DFT results

Compound & Space group & Case & Method & Result & measured \\
\hline
Cu2O & Pn-3m & at 2 GPa & PBEsol & computed energy gap 0.6 eV & Cu2O (Pn-3m) at ambient pressure: band gap = 2.2 eV (0 K) \\
SrHgO₂ & P6₃/mmc, #194 & - & vdW-DF2 & computed direct gap E_g,dir 1.891 eV & - \\